Computed values

the isolated neutral Rb–Pd diatomic system (pair energy minus the sum of the isolated-atom energies, lowest state found) was studied in scalar-relativistic ωB97M-V (remark: not checked against measurements), where its interaction energy (2.2 Å apart) equals -0.178 eV and its interaction energy (2.4 Å apart) equals -0.677 eV. Within scalar-relativistic ωB97M-V, the isolated neutral Al–Mo diatomic system (pair energy minus the sum of the isolated-atom energies, lowest state found) (remark: not checked against measurements) is found to have an interaction energy (0.2 Å apart) of 10088.1 eV, an interaction energy (0.25 Å apart) of 6192.5 eV, an interaction energy (0.3 Å apart) of 4037.4 eV, an interaction energy (0.35 Å apart) of 2782.4 eV, an interaction energy (0.4 Å apart) of 2003.3 eV and an interaction energy (0.45 Å apart) of 1467.2 eV. Within RPBE//rev-vdW-DF2, (CH₃)₃CN adlayer on the W(110) surface (A = 1.78 nm²) (remark: not checked against measurements) is found to have a mean formation energy per adsorbate (0.6 per nm², against CH4(g), NH3(g) and H2(g)) of 2.43 eV, a mean formation energy per adsorbate (1.1 per nm², against CH4(g), NH3(g) and H2(g)) of 2.41 eV, a mean formation energy per adsorbate (1.7 per nm², against CH4(g), NH3(g) and H2(g)) of 2.44 eV, a mean formation energy per adsorbate (2.2 per nm², against CH4(g), NH3(g) and H2(g)) of 2.45 eV, a mean formation energy per adsorbate (2.8 per nm², against CH4(g), NH3(g) and H2(g)) of 2.70 eV and a mean formation energy per adsorbate (3.4 per nm², against CH4(g), NH3(g) and H2(g)) of 3.04 eV. Within optB88-vdW//rev-vdW-DF2, the reaction AlH3(N(CH3)3)* → AlH2(N(CH3)3)* + H* on Ru(0001) precovered with 13.8 Al per nm² (A = 1.02 nm²) (remark: the same calculation in rev-vdW-DF2 missed its lab check on clean surfaces' barriers; the surface itself rearranges; no saddle, as the path falls straight to the products; further bonds break past the saddle) is found to have an energy of the proposed path's top relative to the gas-phase reactant of -0.72 eV. Within r2SCAN+rVV10 with HSE06 band edges + a hydrogenic model with r2SCAN's band mass, zinc in an interstitial position (Znᵢ) in InSb-I (dopant-favourable growth limit, μ_Zn − μ_Zn(elemental) = 0 eV) (remark: an unsure finite-size correction; a lower state may be missing; not checked against measurements) is found to have a formation energy with Fermi level at valence band top (charge +1) of 1.23 eV and a formation energy with Fermi level at valence band top (charge 0) of 1.58 eV. Within HSE06 on r2SCAN geometries, an O atom (neighbours Ga at 1.86 Å (which has 4 O), In at 2.07 Å (4 O), In at 2.08 Å (5 O); 1.92 Å from the defect) at an O vacancy (charge +1; the missing O was bonded to 4 In; nearest metals In at 2.2 Å, In at 2.3 Å, In at 2.3 Å, Ga at 3.3 Å and Ga at 3.6 Å) in non-crystalline In-Ga oxide of metal composition In:Ga = 1:2 (remark: a learned potential made the glass; it may ionize in a larger cell; this form is never the stable one in HSE06) is found to have a net s spin on the atom (in its PAW sphere) of 0.013 electrons and a net p spin on the atom (in its PAW sphere) of 0.036 electrons. the fragmentation of surface-bound CHCC into CH and C2 adsorbates on Si-terminated CoSi₂(111) after preadsorption of 8.1 × 10¹⁴ O atoms/cm² (A = 1.12 nm²) was studied in harmonic transition-state theory on optB88-vdW//rev-vdW-DF2 (remark: the same calculation in rev-vdW-DF2 missed its lab check on clean surfaces' barriers; the surface itself rearranges; the layer rearranges into a lower form than its reference; an adsorbed state may be short-lived; the layer has a lower arrangement that the search missed; the barrier may be too high, as the path starts above the reactants' lowest state; counts from the reactant's rearranged layer; the top may be too high, as its layer is in a higher form than the reactant's; the search may have missed a lower arrangement of the layer; may include a further rebuilding of the surface), where its log10 of the forward rate constant in s⁻¹ (200 °C) equals -7.2, its log10 of the forward rate constant in s⁻¹ (300 °C) equals -3.7, its log10 of the forward rate constant in s⁻¹ (400 °C) equals -1.2 and its log10 of the backward rate constant in s⁻¹ (300 °C, per site at unit coverages) equals 6.2. Within r2SCAN, the (30-34) twin boundary in WC-type MoP is found to have a radius of the largest interstitial hole, to the nearest nucleus of 2.14 Å. the gas-phase reaction GeH3(NMe2) → GeH3 + NMe2 was studied in a collision-limit estimate on PBE0-D3(BJ) (remark: not checked against measurements), where its log10 of an upper bound on the high-pressure rate constant in s⁻¹ (200 °C) equals -12.3, its log10 of an upper bound on the high-pressure rate constant in s⁻¹ (300 °C) equals -7.0 and its log10 of an upper bound on the high-pressure rate constant in s⁻¹ (400 °C) equals -3.2. Ti at the Σ19 (331) symmetric tilt boundary about the [1-10] axis in fcc Cu (solute coverage of one atom per 1.11 nm²) was studied in RPBE (remark: only its sign in r2SCAN was checked against measurements), where its Rice-Wang change in the work of separation per solute atom (negative if embrittling) (solute at its most stable site on either fracture surface) equals 0.04 eV. An O atom (bonded to 2 In and 2 Zn; 3.62 Å from the defect) at interstitial H (charge +1; as a hydroxyl; nearest metals In at 2.4 Å, Zn at 2.5 Å, In at 2.6 Å, Zn at 2.9 Å and In at 3.2 Å) in non-crystalline In-Zn oxide of metal composition In:Zn = 5:1 was studied in r2SCAN (remark: such values missed their lab check; a learned potential made the glass), where its quadrupole coupling C_Q of ¹⁷O equals 1.22 MHz and its field-gradient asymmetry η equals 0.57. the reaction C2H6* → C2H5* + H* on Si-terminated IrSi(011) (axes b < a < c) was studied in optB88-vdW//rev-vdW-DF2 (remark: not checked against measurements), where its reaction energy (each species adsorbed separately) equals -0.34 eV.